transition-state theory on rev-vdW-DF2//r2SCAN+rVV10 (no better than guessing on published processes) predicts that the initial uptake of tetrakis(dimethylamido)hafnium after the inhibitor aniline (100 Pa; a full layer wherever it stays) on bare W(110) versus AlN(0001), with NH2 on three in four of the top Al atoms and NH3 on the rest (precursor at 10 Pa) (remark: this method missed its lab check on sticking probabilities; first steps on ideal surfaces, not a film's selectivity; this approach missed its lab check on selectivity; uptake on W(110) is rough) has a decadic logarithm of the uptake rate ratio r(W(110))/r(AlN) at 150 °C of 5.1, a decadic logarithm of the uptake rate ratio r(W(110))/r(AlN) at 250 °C of 3.7 and a decadic logarithm of the uptake rate ratio r(W(110))/r(AlN) at 350 °C of 2.7.